- gaseous PtHMe3⁻, doublet, anion of: hydridotrimethylplatinum: ωB97X-D3(BJ) lowest Hirshfeld spin population on one methyl ligand 0.02, highest Hirshfeld spin population on one methyl ligand 0.20
- gaseous Sn(allyl)Me3⁻, doublet, anion of: (allyl)trimethyltin: ωB97X-D3(BJ) (remark: the ion is at best metastable) lowest Hirshfeld spin population on one methyl ligand 0.01, highest Hirshfeld spin population on one methyl ligand 0.21